formula  case  functional  remark  shortest lattice parameter of the pseudocubic cell [angstrom]  middle pseudocubic lattice parameter [angstrom]  longest cell edge in the pseudocubic setting [angstrom]
t-phase Hf$_{0.5}$Zr$_{0.5}$O$_{2}$ (P42/nmc) with 6.25% Gd (cation-site basis) and 1.56% compensating O vacancies (O-site basis)  epitaxially strained to the (111) plane of the polar phase at -2% biaxial strain, in its own lowest-energy orientation, single Hf$_{15}$Zr$_{15}$Gd$_{2}$O$_{63}$ SQS  r²SCAN+rVV10  not checked against measurements; the tetragonal cell is distorted, and is tetragonal only on average  5.091  5.116  5.207
scandium and tantalum co-doped ZrO$_{2}$, antipolar orthorhombic phase (Pbca), at 3.12% and 3.12% of cation sites, respectively  fully relaxed, single Zr$_{30}$ScTaO$_{64}$ SQS  LDA  not checked against measurements  4.979  5.024  5.203
tetragonal P42/nmc Hf$_{0.5}$Zr$_{0.5}$O$_{2}$ with La substituting 12.5% of the cation sites and F substituting 6.25% of the anion sites  fully relaxed, single Hf$_{14}$Zr$_{14}$La$_{4}$O$_{60}$F$_{4}$ SQS  r²SCAN+rVV10  not checked against measurements; the tetragonal cell is distorted, and is tetragonal only on average  5.178  5.186  5.240
Sn-doped tetragonal Hf$_{0.5}$Zr$_{0.5}$O$_{2}$ (P42/nmc) with 18.8% of the cation sites substituted  fully relaxed, single Hf$_{13}$Zr$_{13}$Sn$_{6}$O$_{64}$ SQS  LDA  not checked against measurements  5.029  5.030  5.163
m-ZrO$_{2}$ (P21/c) with Si on 6.25% of cation sites, dopants filling adjacent cation planes in turn normal to the polar-phase b axis  Zr$_{30}$Si$_{2}$O$_{64}$ cell at its equilibrium lattice parameters  HSE06  not checked against measurements  5.122  5.138  5.353
O-deficient t-Hf$_{0.25}$Zr$_{0.75}$O$_{2}$ (P42/nmc) with 3.12% of O sites vacant and uncompensated  fully relaxed, single Zr$_{24}$Hf$_{8}$O$_{62}$ SQS  HSE06  not checked against measurements  5.065  5.065  5.187
polar o-ZrO$_{2}$ co-doped on the cation sublattice with Y (6.25%) and Nb (6.25%)  epitaxially strained to the (001) plane of the polar phase at -2% biaxial strain, in its own lowest-energy orientation, single Zr$_{28}$Y$_{2}$Nb$_{2}$O$_{64}$ SQS  LDA  not checked against measurements  4.923  5.112  5.237
monoclinic (P21/c) HfO2 with Si on 6.25% of the cation sites and uncompensated vacancies on 1.56% of the O sites  stress-free, one quasi-random Hf30Si2O63 cell  HSE06  not checked against measurements  5.101  5.122  5.334
antipolar orthorhombic (Pbca) HfO2 with Y on 12.5% of the cation sites and F on 6.25% of the anion sites  stress-free, one quasi-random Hf28Y4O60F4 cell  r²SCAN+rVV10  not checked against measurements  5.046  5.105  5.248
P42/nmc tetragonal ZrO$_{2}$ containing 12.5% scandium and 12.5% tantalum on the metal sites  fully relaxed, single Zr$_{24}$Sc$_{4}$Ta$_{4}$O$_{64}$ SQS  LDA  not checked against measurements  5.010  5.021  5.098
antipolar orthorhombic (Pbca) Hf0.5Zr0.5O2 with Ga on 6.25% of the cation sites and compensating vacancies on 1.56% of the O sites  clamped to the polar phase's (111) plane at 0% biaxial strain, in its own lowest orientation, one quasi-random Hf15Zr15Ga2O63 cell  r²SCAN+rVV10  not checked against measurements  4.999  5.067  5.225
monoclinic (P21/c) ZrO2 with Gd on 6.25% of the cation sites, Ti on 3.12% of the cation sites and compensating vacancies on 1.56% of the O sites  stress-free, one quasi-random Zr29Gd2TiO63 cell  r²SCAN+rVV10  not checked against measurements  5.160  5.236  5.303